DFT results

* RbAu2As (Cmcm, #63): r2SCAN+rVV10 DOS effective mass md* of the conduction band 0.37 m0, CB effective density of states at 300 K 5.7e+18 cm^-3, energy separation to the next conduction band 0.23 eV, hole eff. mass 0.70 m0, mh* (DOS) 2.1 m0, valence band effective density of states Nv at 300 K 7.6e+19 cm^-3